First-principles data

DFT-PBEsol run on Al5P3Bi2 (R3m, #160) (remark: without LO-TO splitting) finished: highest optical phonon frequency at Γ = 423 cm⁻¹
DFT-PBEsol run on YCoSi (P4/nmm, #129) (remark: without LO-TO splitting) finished: highest optical phonon frequency at Γ = 368 cm⁻¹
EAM (force field) run on Ti4W (I4/m) (remark: without LO-TO splitting) finished: highest optical phonon frequency at Γ = 302 cm⁻¹
DFT-r2SCAN run on TaIr2Cu (I4/mmm, #139), biaxially strained by -0.8% in the (001) plane (remark: without LO-TO splitting) finished: highest optical phonon frequency at Γ = 204 cm⁻¹
SevenNet-l3i5+D3(BJ) (machine-learned potential) run on Ba2OsBiO6 (R-3), at 1.5 GPa (remark: not the ground state; without LO-TO splitting) finished: highest optical phonon frequency at Γ = 716 cm⁻¹
BEEF-vdW run on CaBiAsO6 (P312) (remark: without LO-TO splitting) finished: highest optical phonon frequency at Γ = 612 cm⁻¹
DFT-PBEsol run on Ti3RuAl2N2 (P3m1, #156) (remark: without LO-TO splitting) finished: highest optical phonon frequency at Γ = 605 cm⁻¹
DFT-r2SCAN run on InGaO3 (R3c, #161), biaxially strained by +0.75% in the (0001) plane (remark: without LO-TO splitting) finished: highest optical phonon frequency at Γ = 647 cm⁻¹
DFT-r2SCAN run on CaY2GeO6 (R-3, #148) (remark: without LO-TO splitting) finished: highest optical phonon frequency at Γ = 685 cm⁻¹
MACE-MPA-0 (machine-learned potential) run on BaSr2SnC (P4/mmm) (remark: doubtful: it relaxed to a cell whose proportions differ from the given one's by over 8%; without LO-TO splitting) finished: highest optical phonon frequency at Γ = 211 cm⁻¹
DFT-r2SCAN run on Sn2Si3 (R3m, #160) (remark: without LO-TO splitting) finished: highest optical phonon frequency at Γ = 458 cm⁻¹
r²SCAN+D3(BJ) run on O (P42/mnm), at 1.5 GPa (remark: without LO-TO splitting) finished: highest optical phonon frequency at Γ = 1625 cm⁻¹
DFT-r2SCAN run on MgHfN2 (I41/amd) (remark: without LO-TO splitting) finished: highest optical phonon frequency at Γ = 584 cm⁻¹
PET-OMAD-S+D3(BJ) (machine-learned potential) run on Al4Se3S3 (Cm, #8), ε_[001] = -0.5%, uniaxial (remark: without LO-TO splitting) finished: highest optical phonon frequency at Γ = 502 cm⁻¹
DFT-r2SCAN run on monoclinic Cu2SiS3 (Cc), +5.4% shear strain between [010] and [100] (remark: without LO-TO splitting) finished: highest optical phonon frequency at Γ = 558 cm⁻¹
SevenNet-l3i5 (machine-learned potential) run on ScPd5P (P4/mmm, #123) (remark: without LO-TO splitting) finished: highest optical phonon frequency at Γ = 329 cm⁻¹
PET-MAD-S 1.6 (machine-learned potential) run on Hg4SSe3 (P-4m2, #115) (remark: without LO-TO splitting) finished: highest optical phonon frequency at Γ = 217 cm⁻¹
rVV10 run on ZnAg3 (Pm-3m, #221) (remark: without LO-TO splitting) finished: highest optical phonon frequency at Γ = 162 cm⁻¹
PET-MAD-S 1.6 (machine-learned potential) run on SrWF6 (P312, #149) (remark: without LO-TO splitting) finished: highest optical phonon frequency at Γ = 640 cm⁻¹
GFN1-xTB (tight binding) run on ScAl4As5 (I-4, #82) (remark: without LO-TO splitting) finished: highest optical phonon frequency at Γ = 395 cm⁻¹
DFT-HSE06 run on Cs2AuCdI (P4/nmm, #129), pressure: 6 GPa (remark: without LO-TO splitting) finished: highest optical phonon frequency at Γ = 126 cm⁻¹
DFT-r2SCAN run on CsKRb2Ag4Te4 (I4mm, #107) (remark: without LO-TO splitting) finished: highest optical phonon frequency at Γ = 128 cm⁻¹
DFT-r2SCAN run on LaTeCl (P4/nmm, #129) (remark: without LO-TO splitting) finished: highest optical phonon frequency at Γ = 236 cm⁻¹
DFT-HSE06 run on MgHfPtZn (F-43m, #216), pressure: 15 GPa (remark: without LO-TO splitting) finished: highest optical phonon frequency at Γ = 313 cm⁻¹
DFT-PBEsol run on Cd3HgZn2Te6 (P3m1) (remark: without LO-TO splitting) finished: highest optical phonon frequency at Γ = 187 cm⁻¹
DFT-r2SCAN run on YPd (Cmcm, #63), ε_[010] = -2.4%, uniaxial (remark: without LO-TO splitting) finished: highest optical phonon frequency at Γ = 180 cm⁻¹
DFT-PBEsol run on NbCu2 (I4/mmm, #139) (remark: without LO-TO splitting) finished: highest optical phonon frequency at Γ = 229 cm⁻¹
vdW-DF-cx run on WInO4 (Cmmm, #65) (remark: without LO-TO splitting) finished: highest optical phonon frequency at Γ = 782 cm⁻¹
GFN1-xTB (tight binding) run on SnPbGe3Si3 (Pm, #6) (remark: without LO-TO splitting) finished: highest optical phonon frequency at Γ = 327 cm⁻¹
DFT-r2SCAN run on Cu2HgGeS2Te2 (Fmm2, #42), biaxially strained by -0.8% in the (010) plane (remark: without LO-TO splitting) finished: highest optical phonon frequency at Γ = 323 cm⁻¹
PET-MAD-S 1.6+D3(BJ) (machine-learned potential) run on Mg3HgO4 (Imm2, #44) (remark: without LO-TO splitting) finished: highest optical phonon frequency at Γ = 596 cm⁻¹
EAM (force field) run on Co7Al2 (P-3m1, #164) (remark: without LO-TO splitting) finished: highest optical phonon frequency at Γ = 338 cm⁻¹